[HSE06] wurtzite GaN, Zn-on-Ga substitution neighboring an As-on-N substitution (remark: As_N–Zn_Ga can rearrange into a lower defect): binding energy of the complex (> 0 is attractive) for (As_N-Zn_Ga)^{+1} from As_N^{+1} + Zn_Ga^{0} = 1.25 eV, binding energy of the complex (> 0 is attractive) for (As_N-Zn_Ga)^{0} from As_N^{+1} + Zn_Ga^{-1} = 1.16 eV, binding energy of the complex (> 0 is attractive) for (As_N-Zn_Ga)^{-1} from As_N^{0} + Zn_Ga^{-1} = 0.11 eV